Calculated properties

Crystal  Space group  Case  Method  Remark  net spin moment [μ_B/atom]
AgFeClBr3  P1, #1  -  BLYP  -  0.00
MnCo7  Fm-3m  +2% biaxial strain in the (001) plane, other dimensions held  LAK  -  2.00
PdMn2B  Cmcm, #63  -  DFT-PBEsol  not the ground state  0.56
FePt5  Cmmm, #65  spins ferromagnetic  DFT-PBEsol  -  0.76
CoTi2Se4  C2/m, #12  -  DFT-HSE06  -  0.17
ErZrBi  P4/nmm, #129  at 6 GPa  DFT-HSE06  -  0.78
BaVMnP2  I-4m2, #119  -  DFT-PBEsol  doubtful  0.27
RuCo2AgCu4  R-3m  -  DFT-r2SCAN  -  0.62
Fe2NiZnP  P4/mmm, #123  -  DFT-HSE06  not the ground state  1.11
orthorhombic yttrium orthochromite  -  +1.6% uniaxial strain along [100]  DFT-r2SCAN  not the ground state  0.60
Ni2AuZn  P4/mmm, #123  at 2.5 GPa  DFT (LDA)  -  0.09
HfFeAs  P-62m, #189  -  WC  not the ground state  0.35
FeSn2  Fddd  -  BLYP  -  0.63
La6Mn2InGaS14  P3  spins alternating (0001) planes  DFT-r2SCAN  -  0.00
Fe3GeO4  I-42m, #121  on the lattice of Cu3GeO4  HSEsol  -  1.31
MnRuRhGa  R3m  at 12 GPa  DFT (LDA)  -  0.00